First-principles data

r2SCAN+rVV10 gives the band of the O-H stretch of hydrogen-bonded OH bonded to Si (5 modes per cell) on α-quartz SiO2(10-10) with 7.6 vicinal silanols per nm² (cell area 1.3 nm²) (remark: such values missed their lab check in r2SCAN+rVV10) a harmonic vibrational frequency of the band's lowest mode of 3394 cm⁻¹ and a highest harmonic normal-mode frequency within the band of 3415 cm⁻¹.